Relaxed structures from a DFT study of As on P's site at the In core of the 30° Shockley partial in InP (F-43m)

They can include metastable forms and reference structures, such as a clean host or a free molecule. Learned potentials proposed many of the starting structures, and made any amorphous part.

The defect in the dipole's cell (AsIn288P287, charge +2), relaxed in r2SCAN:
576
Lattice="22.3452 -20.4671 0.9988 21.172 20.4671 -0.9253 0 0 16.707" pbc="T T T"
P 13.01 9.778 -0.395
P 27.513 9.782 -0.253
In 15.435 10.628 -0.277
In 29.909 10.641 -0.344
P 15.466 13.195 -0.259
In 17.968 3.835 -0.15
P 17.896 6.387 -0.225
P 25.142 6.374 -0.188
In 20.312 7.227 -0.187
In 27.54 7.232 -0.241
P 20.285 9.782 -0.208
In 22.697 10.628 -0.201
P 22.7 13.184 -0.167
In 17.893 14.037 -0.18
In 25.105 14.036 -0.2
P 22.808 2.965 -0.1
In 25.206 3.821 -0.117
P 17.971 16.598 -0.089
P 25.131 16.59 -0.12
In 20.396 17.469 -0.067
In 15.861 0.441 0.038
In 22.943 0.413 0.034
P 13.524 -0.48 0.141
In 20.701 -2.984 0.174
In 13.55 -3.034 0.293
In 27.969 -2.999 0.266
P 30.525 -7.242 0.403
P 32.978 -3.766 0.418
In 11.177 -6.565 0.482
In 32.945 -6.355 0.502
P 11.228 -4.051 0.493
P 8.739 -7.287 0.617
In 6.349 -3.007 0.735
In 35.42 -2.932 0.841
P 6.392 -0.445 0.867
In 4.06 0.468 0.984
P 42.942 -0.437 1.079
In 40.55 0.43 1.138
P 35.592 -0.384 1.219
P 4.409 3.001 1.24
In 6.862 3.829 1.303
P 6.922 6.386 1.421
In 35.925 3.906 1.512
P 9.975 -0.638 1.631
P 35.972 6.448 1.553
In 9.361 7.196 1.62
P 11.894 2.918 1.719
P 33.521 3.132 1.698
In 31.136 7.305 1.72
P 31.131 9.843 1.734
In 11.796 10.657 1.672
In 14.304 3.821 1.848
P 14.247 6.377 1.769
P 28.759 6.396 1.841
P 16.655 9.785 1.82
In 26.309 10.631 1.843
In 28.806 3.844 1.924
P 21.525 6.376 1.909
In 16.669 7.225 1.853
In 23.933 7.225 1.901
P 23.904 9.78 1.885
In 19.075 10.629 1.879
P 19.094 13.189 1.911
P 26.305 13.185 1.874
In 21.509 14.043 1.929
P 31.257 -0.46 2.031
P 19.185 2.975 1.96
P 26.42 2.969 1.976
In 21.595 3.822 1.98
P 21.57 16.601 2.018
In 23.982 17.468 1.994
P 24.164 -0.446 2.13
In 12.245 0.408 2.144
In 19.352 0.427 2.142
In 26.552 0.417 2.114
In 21.941 -16.617 2.239
P 16.952 -0.426 2.188
P 19.528 -17.482 2.282
P 22.006 -14.061 2.329
In 24.424 -13.213 2.339
In 21.992 -6.394 2.343
P 21.921 -3.84 2.269
In 17.103 -2.979 2.3
In 24.329 -2.998 2.284
In 33.497 0.666 2.327
In 17.207 -13.181 2.392
P 24.443 -10.654 2.372
P 17.202 -10.632 2.423
In 19.613 -9.789 2.374
In 26.865 -9.815 2.42
P 26.852 -7.255 2.391
P 19.582 -7.236 2.358
In 14.754 -6.398 2.446
P 14.71 -3.844 2.408
P 29.224 -3.85 2.374
In 31.637 -2.97 2.426
In 29.272 -6.411 2.47
In 9.963 -3.102 2.475
P 31.728 -10.693 2.567
In 12.375 -9.807 2.566
P 12.358 -7.262 2.607
P 34.166 -7.231 2.612
In 7.534 -6.437 2.714
In 36.599 -6.408 2.819
P 7.56 -3.887 2.773
In 7.822 0.427 2.8
P 36.663 -3.841 2.902
In 39.112 -3.011 3.002
P 2.971 -0.44 3.09
In 0.585 0.436 3.139
P 39.361 -0.459 3.21
In 36.979 0.386 3.295
P 8.135 2.926 3.376
P 37.101 2.964 3.551
In 10.593 3.719 3.746
P 10.585 6.304 3.731
In 34.776 7.285 3.658
In 32.375 3.997 3.819
P 32.349 6.52 3.8
In 13.001 7.204 3.838
P 13.008 9.779 3.777
In 29.923 10.666 3.835
In 27.549 7.247 3.93
P 27.524 9.798 3.923
In 15.433 10.627 3.898
P 15.46 13.193 3.915
P 15.528 2.968 3.973
P 30.038 2.972 3.986
In 17.953 3.817 4.032
P 17.889 6.374 3.954
P 25.151 6.381 3.989
In 20.306 7.222 3.99
P 20.287 9.781 3.969
In 22.7 10.634 3.975
P 22.715 13.193 4.008
In 17.885 14.034 4
In 25.124 14.053 3.976
P 22.816 2.97 4.077
In 25.212 3.827 4.057
P 17.951 16.594 4.092
P 25.191 16.614 4.055
In 20.373 17.461 4.114
P 27.74 -0.455 4.227
P 20.585 -0.437 4.22
In 15.664 0.424 4.239
In 22.975 0.42 4.213
In 30.121 0.398 4.162
P 23.132 -17.475 4.323
In 25.555 -16.613 4.334
In 18.325 -16.619 4.379
P 25.629 -14.057 4.431
In 20.804 -13.204 4.423
P 23.206 -7.244 4.438
In 18.379 -6.391 4.45
P 25.558 -3.851 4.387
P 18.317 -3.838 4.383
In 20.716 -2.988 4.353
In 27.971 -3.002 4.432
P 13.224 -0.435 4.369
P 18.393 -14.06 4.464
In 28.055 -13.215 4.501
P 28.091 -10.651 4.519
P 20.814 -10.647 4.46
In 16.005 -9.79 4.522
In 23.229 -9.801 4.457
P 15.976 -7.242 4.517
In 25.624 -6.408 4.468
In 13.477 -2.984 4.475
P 13.604 -10.646 4.618
In 30.518 -9.808 4.634
P 30.532 -7.231 4.574
P 32.99 -3.738 4.553
In 11.114 -6.352 4.669
In 32.95 -6.33 4.667
P 11.058 -3.764 4.686
P 8.733 -7.252 4.796
In 6.436 -3.001 4.904
In 35.459 -2.984 4.999
P 6.732 -0.441 4.993
In 4.287 0.426 5.13
In 33.6 0.658 5.137
P 42.891 -0.446 5.273
In 40.513 0.432 5.333
P 35.844 -0.474 5.431
P 4.444 2.98 5.406
In 6.884 3.813 5.461
P 6.933 6.375 5.584
In 35.963 3.915 5.651
P 35.985 6.456 5.729
In 9.365 7.197 5.788
In 11.795 10.66 5.843
P 11.842 2.884 5.926
P 33.579 3.107 5.87
P 14.232 6.354 5.947
In 31.136 7.309 5.901
P 31.13 9.846 5.914
In 14.274 3.79 6.035
In 28.81 3.844 6.045
P 28.759 6.397 6.012
In 16.657 7.214 6.028
P 16.65 9.776 5.995
In 26.307 10.627 6.018
P 19.19 2.976 6.133
P 26.424 2.971 6.15
P 21.526 6.377 6.084
In 23.933 7.225 6.074
P 23.902 9.779 6.061
In 19.071 10.624 6.054
P 19.095 13.185 6.085
P 26.299 13.178 6.057
In 21.511 14.042 6.102
P 31.494 -0.375 6.24
In 21.597 3.824 6.153
P 21.576 16.602 6.184
In 23.986 17.478 6.152
P 16.971 -0.436 6.287
P 24.166 -0.443 6.324
In 19.364 0.427 6.279
In 26.554 0.42 6.302
In 21.933 -16.612 6.416
P 19.52 -17.479 6.453
P 22.004 -14.056 6.505
In 24.42 -13.199 6.516
P 24.447 -10.642 6.548
P 19.583 -7.233 6.543
In 21.995 -6.392 6.524
P 14.71 -3.853 6.534
P 21.924 -3.837 6.455
P 29.257 -3.822 6.537
In 17.102 -2.986 6.458
In 24.333 -2.996 6.459
In 17.218 -13.176 6.563
P 17.207 -10.627 6.606
In 19.617 -9.786 6.554
In 26.87 -9.802 6.599
P 26.865 -7.239 6.566
In 14.759 -6.405 6.603
In 29.288 -6.39 6.639
In 31.672 -2.917 6.565
In 12.104 0.401 6.564
P 31.729 -10.693 6.739
In 12.375 -9.811 6.696
P 12.36 -7.268 6.695
P 34.163 -7.227 6.78
In 7.527 -6.45 6.906
In 9.927 -3.1 6.916
In 36.601 -6.426 7.004
P 7.529 -3.905 6.996
P 36.664 -3.862 7.093
In 39.106 -3.009 7.188
P 2.997 -0.427 7.186
In 7.68 0.444 7.226
In 0.603 0.437 7.271
P 39.357 -0.455 7.432
In 37 0.464 7.493
P 8.091 2.962 7.577
P 9.932 -0.629 7.74
P 37.123 3.011 7.724
In 34.772 7.309 7.82
In 10.561 3.738 7.942
In 32.359 3.946 7.932
P 10.575 6.317 7.908
P 13.01 9.777 7.946
P 32.363 6.48 7.968
In 12.998 7.204 8.012
In 29.909 10.642 8.017
P 15.555 2.974 8.146
P 17.894 6.388 8.129
In 27.541 7.232 8.103
P 20.284 9.783 8.146
P 27.513 9.782 8.1
In 15.436 10.623 8.078
P 15.468 13.189 8.099
P 30.012 3.015 8.153
In 17.966 3.836 8.203
In 25.207 3.824 8.227
P 25.142 6.376 8.166
In 20.311 7.228 8.165
In 22.696 10.629 8.151
P 22.7 13.185 8.187
In 17.894 14.035 8.177
In 25.105 14.037 8.153
P 25.131 16.591 8.234
In 30.18 0.473 8.261
P 22.81 2.967 8.254
P 17.972 16.598 8.264
In 20.398 17.467 8.289
P 20.544 -0.43 8.403
P 27.812 -0.44 8.387
In 15.859 0.441 8.392
In 22.947 0.416 8.394
P 23.138 -17.475 8.491
In 25.564 -16.616 8.494
In 20.703 -2.982 8.53
P 13.522 -0.48 8.495
In 18.359 -16.604 8.56
P 18.402 -14.05 8.641
P 25.632 -14.059 8.597
In 20.813 -13.197 8.602
P 20.822 -10.641 8.637
In 23.237 -9.795 8.635
P 23.218 -7.238 8.615
In 18.367 -6.383 8.628
In 25.635 -6.399 8.642
P 18.297 -3.829 8.562
P 25.573 -3.839 8.559
In 13.549 -3.034 8.647
In 27.987 -2.995 8.59
In 28.062 -13.227 8.668
P 28.091 -10.66 8.693
In 15.992 -9.781 8.697
P 15.958 -7.229 8.698
P 30.526 -7.237 8.749
P 32.969 -3.757 8.709
P 13.578 -10.611 8.793
In 30.517 -9.817 8.809
In 11.177 -6.564 8.836
In 32.944 -6.352 8.842
P 11.227 -4.05 8.847
P 8.739 -7.285 8.975
In 6.348 -3.006 9.089
In 35.418 -3.018 9.163
P 6.392 -0.444 9.223
In 4.06 0.468 9.342
P 35.72 -0.453 9.536
P 42.95 -0.44 9.452
In 40.563 0.432 9.517
P 4.407 3.001 9.594
In 6.861 3.828 9.657
In 35.993 3.94 9.821
P 6.921 6.384 9.775
In 33.552 0.68 9.925
P 35.98 6.47 9.893
P 9.975 -0.638 9.984
P 33.571 3.16 10.046
In 9.36 7.194 9.973
In 11.799 10.644 10.016
P 11.893 2.919 10.072
P 14.245 6.379 10.12
In 31.146 7.288 10.069
P 31.135 9.829 10.091
In 14.303 3.822 10.201
In 28.793 3.856 10.234
P 28.76 6.403 10.191
In 16.668 7.225 10.208
P 16.654 9.785 10.178
P 23.902 9.781 10.237
In 19.074 10.629 10.234
In 26.307 10.632 10.194
P 26.305 13.185 10.227
P 19.182 2.976 10.312
P 26.419 2.97 10.323
In 21.591 3.824 10.329
P 21.522 6.378 10.261
In 23.93 7.228 10.251
P 19.094 13.189 10.267
In 21.51 14.042 10.285
In 23.982 17.467 10.349
P 31.377 -0.413 10.432
P 21.57 16.6 10.374
P 16.948 -0.427 10.541
P 24.19 -0.441 10.482
In 12.244 0.408 10.498
In 19.347 0.428 10.493
In 26.584 0.42 10.456
P 19.535 -17.477 10.637
In 21.95 -16.613 10.594
P 21.932 -3.834 10.622
In 24.343 -2.993 10.633
P 22.009 -14.057 10.683
In 17.222 -13.172 10.737
In 24.428 -13.208 10.692
P 24.448 -10.648 10.725
In 19.618 -9.784 10.726
P 19.587 -7.231 10.711
P 26.861 -7.244 10.744
In 21.999 -6.389 10.695
P 29.231 -3.832 10.712
In 17.102 -2.979 10.654
In 31.643 -2.972 10.719
P 17.207 -10.625 10.774
In 26.869 -9.808 10.773
In 14.753 -6.4 10.799
In 29.284 -6.404 10.818
P 14.709 -3.846 10.762
In 9.963 -3.102 10.829
P 31.726 -10.695 10.919
In 12.376 -9.811 10.916
P 12.357 -7.265 10.961
P 34.168 -7.245 10.95
In 7.533 -6.434 11.069
P 7.56 -3.885 11.127
In 36.599 -6.419 11.178
In 7.824 0.428 11.154
P 36.666 -3.844 11.255
In 39.111 -3.012 11.35
P 2.973 -0.44 11.45
In 0.589 0.437 11.506
P 39.301 -0.447 11.574
In 36.949 0.489 11.648
P 8.136 2.927 11.729
P 37.109 3.028 11.904
In 34.783 7.278 12.008
In 10.594 3.719 12.1
P 10.585 6.304 12.084
P 32.364 6.473 12.149
P 13.007 9.778 12.13
In 32.326 3.948 12.157
In 13.002 7.203 12.191
In 29.922 10.664 12.185
P 15.527 2.969 12.326
P 29.99 3.007 12.339
P 17.887 6.374 12.308
P 25.146 6.383 12.339
In 20.305 7.222 12.345
In 27.542 7.249 12.279
P 20.286 9.78 12.323
P 27.523 9.799 12.275
In 15.431 10.629 12.255
In 22.699 10.633 12.329
P 15.457 13.199 12.277
In 25.125 14.052 12.33
P 22.811 2.97 12.425
In 17.952 3.817 12.385
In 25.204 3.831 12.402
P 22.716 13.192 12.363
In 17.885 14.038 12.354
P 17.946 16.602 12.446
P 25.192 16.613 12.409
In 30.139 0.473 12.514
In 20.372 17.462 12.468
P 27.784 -0.45 12.573
P 20.583 -0.438 12.567
In 15.661 0.425 12.593
In 22.972 0.42 12.553
P 23.132 -17.475 12.682
In 18.359 -16.599 12.736
In 25.556 -16.615 12.69
P 18.318 -3.839 12.735
P 25.572 -3.842 12.741
In 20.719 -2.989 12.704
P 13.222 -0.436 12.723
P 25.626 -14.059 12.785
P 18.395 -14.045 12.819
In 20.81 -13.196 12.777
P 20.817 -10.64 12.813
In 23.233 -9.796 12.81
P 23.212 -7.238 12.791
In 18.379 -6.392 12.802
In 25.631 -6.403 12.821
In 13.476 -2.985 12.828
In 27.99 -3.003 12.787
In 28.052 -13.22 12.855
P 28.083 -10.658 12.873
In 16.004 -9.793 12.875
P 15.975 -7.245 12.87
P 30.515 -7.25 12.931
As 32.977 -3.76 12.912
P 13.601 -10.654 12.97
In 30.509 -9.825 12.988
In 11.114 -6.355 13.022
In 32.948 -6.419 13.027
P 11.058 -3.766 13.04
P 8.733 -7.255 13.148
In 6.436 -3 13.258
P 6.737 -0.441 13.348
In 35.484 -2.988 13.362
In 4.293 0.426 13.485
P 42.864 -0.443 13.626
P 35.714 -0.422 13.727
In 40.483 0.438 13.693
P 4.446 2.98 13.761
In 6.886 3.812 13.815
P 6.933 6.374 13.938
In 35.985 3.932 14.031
P 35.976 6.464 14.093
In 9.365 7.194 14.143
In 33.54 0.673 14.248
P 33.56 3.158 14.245
In 31.137 7.297 14.247
In 11.799 10.645 14.205
P 11.843 2.884 14.28
P 14.231 6.356 14.303
P 16.649 9.777 14.35
P 31.132 9.835 14.258
In 14.275 3.791 14.39
In 28.775 3.863 14.429
P 21.526 6.376 14.437
P 28.752 6.408 14.364
In 16.657 7.214 14.383
In 23.933 7.224 14.429
P 23.902 9.777 14.414
In 19.071 10.625 14.407
In 26.306 10.626 14.372
P 19.095 13.186 14.437
P 26.299 13.177 14.41
P 19.19 2.974 14.486
P 26.404 2.969 14.497
In 21.598 3.822 14.506
In 21.511 14.043 14.455
P 21.575 16.602 14.536
In 23.986 17.477 14.505
P 16.97 -0.437 14.638
P 31.358 -0.434 14.641
In 19.363 0.425 14.629
In 26.539 0.419 14.638
P 24.156 -0.447 14.661
P 19.516 -17.476 14.817
In 21.933 -16.611 14.774
P 21.925 -3.839 14.806
In 17.102 -2.987 14.81
In 24.335 -2.998 14.814
P 22.001 -14.056 14.861
In 17.218 -13.174 14.924
In 24.418 -13.201 14.871
P 24.443 -10.644 14.902
In 19.615 -9.787 14.908
P 19.582 -7.234 14.896
P 26.859 -7.245 14.923
In 21.994 -6.394 14.877
P 14.71 -3.856 14.887
P 29.23 -3.835 14.914
In 12.105 0.401 14.918
P 17.203 -10.627 14.961
In 26.866 -9.808 14.954
P 12.36 -7.274 15.048
In 14.759 -6.408 14.956
In 29.282 -6.406 15.004
In 31.649 -2.989 15.019
P 31.728 -10.696 15.094
In 12.375 -9.818 15.051
P 34.167 -7.245 15.152
In 7.527 -6.45 15.258
P 7.53 -3.905 15.349
In 9.928 -3.101 15.269
In 36.595 -6.407 15.36
P 36.656 -3.834 15.472
In 39.102 -3.006 15.547
P 2.996 -0.427 15.534
In 0.601 0.437 15.615
In 7.683 0.445 15.58
P 39.28 -0.444 15.771
In 36.912 0.471 15.904
P 8.092 2.963 15.932
P 9.934 -0.629 16.094
P 37.101 3.017 16.105
In 34.765 7.304 16.199
In 10.563 3.739 16.297
P 10.576 6.317 16.264
P 32.35 6.489 16.322
In 32.321 3.958 16.364
In 12.999 7.204 16.37
P 15.557 2.973 16.499
P 29.978 3.012 16.511
P 27.737 -0.452 16.732
In 30.09 0.474 16.684
P 23.139 -17.476 16.845
In 25.565 -16.616 16.847
P 20.541 -0.432 16.752
In 18.342 -16.605 16.923
P 18.295 -3.831 16.914
P 25.558 -3.849 16.92
P 18.394 -14.051 17
P 25.631 -14.06 16.95
In 20.806 -13.2 16.958
In 28.061 -13.229 17.021
P 28.089 -10.663 17.048
P 20.817 -10.645 16.991
In 23.231 -9.801 16.99
P 23.21 -7.244 16.969
In 18.365 -6.385 16.982
In 25.626 -6.406 16.999
In 15.989 -9.783 17.056
P 15.956 -7.231 17.052
P 13.575 -10.615 17.151
In 30.516 -9.819 17.164
